## α-Al2O3 (R-3c), Ni on Al's site, charge 0, spin 1/2, about C1 symmetry, nucleus: Al with 6 O at 1.84 to 1.98 Å, 3.49 Å from the atom with the most spin
HSE06 results
aluminum-27 nuclear quadrupole coupling eQV_zz/h: 2.38 MHz
quadrupole asymmetry parameter: 0.67
spin density integrated over the atom's Voronoi cell: 0.002 electrons
integrated p spin density inside the atomic PAW sphere: 0.001 electrons
atomic d spin population ρd (PAW sphere): 0.001 electrons

## reaction HCl + Hf(OH)3(OHfF2(OH)) → HfF2Cl(OH) + Hf(OH)4 in aqueous solution, purely implicit solvation in pure water, undissociated molecules at 1 M
ωB97M-V/SMD//B3LYP-D4 results
remark: checked against only a few measurements
ΔG at 25 °C: -16.8 kJ mol⁻¹
electronic reaction energy ΔE: -2.7 kJ mol⁻¹